First-principles data

With DFT (PBEsol), we obtain for Al2Ga2P3As [P3m1] an atomic volume of 20.9 Å³/atom. With LAK, we obtain for NaCaAt3 [P63/mmc] (at 3 GPa) an atomic volume of 41.8 Å³/atom. With HSE12s, we obtain for MoIr3Al2 [P4/mmm] an atomic volume of 13.6 Å³/atom. Calculations on AgPSe [Pnma] with DFT (PBEsol) yield an atomic volume of 22.0 Å³/atom. Calculations on CaCdAl8O14 [C2] with PET-OMat-S (machine-learned potential) yield an atomic volume of 12.7 Å³/atom. Calculations on Mg3GaO [Pm-3m] with AM05 yield an atomic volume of 15.3 Å³/atom. With AM05, we obtain for AuPd2In [I4/mmm] an atomic volume of 16.2 Å³/atom. With r2SCAN meta-GGA, we obtain for FrPdS2 [Cmcm] an atomic volume of 38.1 Å³/atom.